crystal, space group, case, functional, remark, result, measured
PtNiFe6N2, #123, "P4/mmm ordering, 33% unlike pairs", DFT-HSE06, -, maximum local spin moment 3.074 μ_B, -
GaFeI6, #8, at 0.5 GPa, mTASK, -, maximum local spin moment 3.929 μ_B, -
Cs2FeSe2, Ibam, -, HLE16, -, maximum local spin moment 3.378 μ_B, -
AmO2, I41/amd, -, DFT-HSE06, -, maximum local spin moment 5.202 μ_B, -
Mn3CdSe2Te2, #160, at 2 GPa, DFT-HSE06, not the ground state, maximum local spin moment 4.630 μ_B, -
VNiCo4S8, #160, -, DFT-HSE06, -, maximum local spin moment 2.241 μ_B, -
SnCoAg2S4, #82, under biaxial strain of +0.5% in the (001) plane, DFT-r2SCAN, -, maximum local spin moment 2.353 μ_B; elastic strain energy 0.173 meV per atom; mean in-plane stress σ∥ (positive = tensile) 0.248 GPa, -
RuF2Cl2, #65, -, DFT-HSE06, not the ground state, maximum local spin moment 1.328 μ_B, -
URb2Br6, #225, -, DFT-r2SCAN, -, maximum local spin moment 1.944 μ_B, -
CoGaF6, #148, with the lattice vectors of CrCoF6, DFT-HSE06, -, maximum local spin moment 3.345 μ_B, -
ReF6, #162, -, rev-vdW-DF2, -, maximum local spin moment 0.782 μ_B, -
FeNO4, C2, -, LC-ωPBE, -, maximum local spin moment 4.170 μ_B, -
CdMnSe2, Cm, -0.8% biaxial strain in the (001) plane, DFT-r2SCAN, -, maximum local spin moment 4.378 μ_B; elastic strain energy 0.931 meV per atom; mean in-plane stress σ∥ (positive = tensile) -0.676 GPa, -
C10H24N2NiO6, #5, at 2 GPa, HISS, -, maximum local spin moment 1.759 μ_B, -
MnSbS2Br, C2/m, -3% biaxial strain in the (001) plane, DFT-r2SCAN, -, maximum local spin moment 4.473 μ_B; elastic strain energy 12.69 meV per atom; mean in-plane stress σ∥ (positive = tensile) -2.956 GPa, -
PtVS3Se, #156, ferromagnetic (0001) planes stacked antiferromagnetically, HSE06+D3(BJ), -, maximum local spin moment 1.561 μ_B, -
In3WMo2O12, #12, -, DFT-PBEsol, -, maximum local spin moment 0.573 μ_B, -
ZnMnPbF6, #149, with the lattice vectors of BaMnZnF6, DFT-HSE06, -, maximum local spin moment 4.651 μ_B, -
Tl2MnSnTe4, I-42m, +2% biaxial strain in the (001) plane, DFT-HSE06, -, maximum local spin moment 4.482 μ_B, -
PtSnVSe6, #8, ferromagnetic (010) planes stacked antiferromagnetically, HSE12, -, maximum local spin moment 1.899 μ_B, -
Pu2O2Te, #164, -, TASK, -, maximum local spin moment 5.155 μ_B, -
CuGeF6, #163, -, r2SCANh, -, maximum local spin moment 0.859 μ_B, -
H8Fe3P2O12, P21/c, -, PBEsol+SOC, -, maximum local spin moment 3.608 μ_B; highest atom-resolved orbital moment mL in absolute value 0.114 μ_B, "ordered moment = 4.6 μB (for Fe, neutron diffraction)"
MnPb4Se2Te3, #107, under biaxial strain of +2.4% in the (001) plane, PBEsol+U, not the ground state, maximum local spin moment 4.614 μ_B, -